Calculations on orthorhombic Si2N2O (Cmc21, No. 36) (sinoite structure (c < b < a), shear system (001)[010], all other stresses zero) with r²SCAN yield a Cauchy shear stress τ under 21% shear deformation of 24.3 GPa, a Cauchy shear stress τ under 22.8% shear deformation of 24.7 GPa, a Cauchy shear stress τ under 23.2% shear deformation of 24.6 GPa, a Cauchy shear stress τ under 23.6% shear deformation of 24.4 GPa, a Cauchy shear stress τ under 24.1% shear deformation of 24.1 GPa and a Cauchy shear stress τ under 24.5% shear deformation of 7.04 GPa.
Calculations on PtAl2 (Fm-3m) (fluorite-type structure, in shear on (111) along [1-10], other stresses relaxed) with r²SCAN yield a Cauchy shear stress τ under 1.4% shear deformation of 0.56 GPa, a Cauchy shear stress τ under 3.5% shear deformation of 1.37 GPa, a Cauchy shear stress τ under 7% shear deformation of 2.53 GPa and a Cauchy shear stress τ under 8.8% shear deformation of 2.86 GPa.
With r²SCAN+rVV10, we obtain for hexagonal MoS2 (P63/mmc, No. 194) (2H, relaxed (pure) shear in the (10-10)[-12-10] system) a Cauchy shear stress τ under 1.4% shear deformation of 1.20 GPa, a Cauchy shear stress τ under 3.5% shear deformation of 2.96 GPa, a Cauchy shear stress τ under 7% shear deformation of 5.70 GPa, a Cauchy shear stress τ under 10.5% shear deformation of 8.05 GPa and a Cauchy shear stress τ under 14% shear deformation of 9.82 GPa.
With RPBE, we obtain for cubic CoSi2 (Fm-3m, No. 225) (fluorite, sheared on the (110) plane in the [001] direction, all other stresses relaxed to zero) a Cauchy shear stress τ under 1.4% shear deformation of 1.20 GPa, a Cauchy shear stress τ under 3.5% shear deformation of 2.94 GPa, a Cauchy shear stress τ under 7% shear deformation of 5.30 GPa and a Cauchy shear stress τ under 10.5% shear deformation of 6.70 GPa.
With GGA-PBEsol, we obtain for cubic W (Pm-3n, No. 223) (A15 structure, (001)[110] shear, all other stress components relaxed) a Cauchy shear stress τ under 21% shear deformation of 18.9 GPa and a Cauchy shear stress τ under 24.5% shear deformation of 20.2 GPa.
Calculations on cubic HfC (Fm-3m, No. 225) (under (001)[110] shear, all other stress components relaxed) with GGA-PBEsol yield a Cauchy shear stress τ under 1.4% shear deformation of 2.40 GPa, a Cauchy shear stress τ under 3.5% shear deformation of 6.01 GPa, a Cauchy shear stress τ under 7% shear deformation of 11.9 GPa, a Cauchy shear stress τ under 10.5% shear deformation of 17.3 GPa, a Cauchy shear stress τ under 14% shear deformation of 22.2 GPa and a Cauchy shear stress τ under 17.5% shear deformation of 26.2 GPa.
Calculations on tetragonal TiO2 (P42/mnm, No. 136) (rutile structure, shear on the (110) plane in the [001] direction, remaining stresses relaxed to zero) with r²SCAN (remark: past the first instability in r2SCAN) yield a Cauchy shear stress τ under 24.5% shear deformation of 23.2 GPa, a Cauchy shear stress τ under 26.2% shear deformation of 22.7 GPa and a Cauchy shear stress τ under 28% shear deformation of 21.6 GPa.
With r²SCAN, we obtain for hexagonal Os (P63/mmc, No. 194) (under (0001)[2-1-10] shear, all other stress components relaxed) a Cauchy shear stress τ under 1.4% shear deformation of 3.86 GPa, a Cauchy shear stress τ under 3.5% shear deformation of 9.51 GPa and a Cauchy shear stress τ under 7% shear deformation of 18.0 GPa.